With r²SCAN, we obtain for the H-decorated V_O near the interface of SiO$_2$ on Si$_{0.75}$Ge$_{0.25}$(001) strained to match Si (d$_{int}$ = 5.6 Å (in a-SiO$_2$, from interface #1)) (remark: one site in one model; this method missed its lab check) a Si-H bond length (charge state +1) of 1.469 Å, a harmonic Si-H stretch wavenumber (charge state +1) of 2287 cm-1, an anharmonic Si-H stretch wavenumber (charge state +1) of 2221 cm-1, a harmonic Si-D stretch wavenumber (charge state +1) of 1646 cm-1 and an anharmonic Si-D stretch wavenumber (charge state +1) of 1611 cm-1.